Computed values

Crystal & Symmetry & System & Functional & Remark & Result \\
\hline
LaSbS2F2 & Pmn2_1 & +2.25% biaxial strain in the (001) plane, other dimensions held & r2SCAN meta-GGA & - & softest optical mode frequency at q = 0 (negative if unstable) -86.76 cm^-1; direction-averaged optical dielectric constant 5.463; static refractive index n(0) averaged over directions 2.337 \\
BeLi2Br4 & I-42m & - & r2SCAN meta-GGA & doubtful & directionally averaged hole effective mass (harmonic mean) 2.481 m_0 \\